Task: estimate the transition-state theory on ωB97M-V//PBE0-D3(BJ) result for the gas-phase reaction TeF2 + H2O → TeF(OH) + HF (remark: not checked against measurements; the barrier from the reactants' complex may be much higher).
Answer: log10 of the rate per molecule in s⁻¹ at a co-reactant partial pressure of 100 Pa and 200 °C 0.2, log10 of the rate per molecule in s⁻¹ at a co-reactant partial pressure of 100 Pa and 300 °C 0.6 and log10 of the rate per molecule in s⁻¹ at a co-reactant partial pressure of 100 Pa and 400 °C 0.9

Task: estimate the r2SCAN+rVV10 result for t-phase ZrO2 (P42/nmc) with 12.5% Y (cation-site basis) and 3.12% compensating O vacancies (O-site basis) (epitaxially strained to the (001) plane of the polar phase at +2% biaxial strain, in its own lowest-energy orientation, single Zr28Y4O62 SQS) (remark: the tetragonal cell is distorted, and is tetragonal only on average).
Answer: mean Bader charge on Y atoms 2.26 e, mean Bader charge on Zr atoms 2.68 e and mean Bader charge on O atoms -1.36 e